First-principles data

Q: What does MACE-MPA-0 (machine-learned potential) give for a neutral aluminum-site vacancy in Mg3Pd4Al [I4/mmm] (supercell size: 32 atoms, reference: pure elements)?
A: The formation energy is 2.51 eV.

Task: estimate the DFT-LDA result for neutral antisite silicon on the tellurium sublattice (site 2 of 2) in Sc8SiAs3Te4 [R-3m] (supercell size: 32 atoms, reference: pure elements) (remark: doubtful: it includes the strain energy of another functional's geometry).
Answer: formation energy 1.94 eV

Q: What does DFT (PBEsol) give for a neutral aluminum-site vacancy (site 3 of 3) in MgY2Pd3Al4 [P-4m2] (supercell size: 30 atoms, reference: pure elements)?
A: The formation energy is 0.65 eV.

Q: What does r²SCAN+D3(BJ) give for neutral antisite nitrogen on the carbon sublattice (site 2 of 2) in Ti8C4NO3 [R-3m] (supercell size: 32 atoms, reference: pure elements) (remark: doubtful: it includes the strain energy of another functional's geometry)?
A: The formation energy is -1.68 eV.